First-principles data

O₃SnSr in No. 74, +3.6% uniaxial strain along [010], other dimensions held | MACE-MPA-0 (machine-learned potential) | E_strain: 11.91 meV per atom | axial stress under uniaxial loading (tensile positive): 7.275 GPa
Cu₄Ni₃Ru in No. 35, +1.12% shear strain between [010] and [100] | CHGNet 0.3.0 (machine-learned potential) | E_strain: 0.386 meV per atom | shear stress: 0.949 GPa
CrN₃Ti₂ in No. 139, -2.25% biaxial strain in the (001) plane, other dimensions held | DFT (PBEsol) | E_strain: 23.40 meV per atom | average in-plane stress (tensile positive): -19.25 GPa
AgBiBr₆Rb₂ in No. 225, +2% uniaxial strain along [111] | r2SCAN meta-GGA | E_strain: 0.776 meV per atom | axial stress under uniaxial loading (tensile positive): 0.365 GPa
epsilon-InSe, +3.6% uniaxial strain along [11-20] | MACE-MPA-0+D3(BJ) (machine-learned potential) | E_strain: 6.045 meV per atom | axial stress under uniaxial loading (tensile positive): 1.720 GPa
HfNaNbO₆Sr in No. 216, +1% biaxial strain in the (001) plane | DFT (PBEsol) | E_strain: 3.198 meV per atom | average in-plane stress (tensile positive): 4.156 GPa
Zr4PtCu in I422, +1% biaxial strain in the (100) plane | MACE-MPA-0 (machine-learned potential) | E_strain: 1.370 meV per atom | average in-plane stress (tensile positive): 1.069 GPa
LaNiSiSn in No. 63, +1.8% shear strain between [100] and [010] | SevenNet-0 (machine-learned potential) | E_strain: 0.310 meV per atom | shear stress: 0.278 GPa